{"compound": "NbHg3Mg8Te12", "space_group": "No. 1", "method": "r²SCAN+rVV10", "magnetic moment per atom [μB per atom]": 0.00}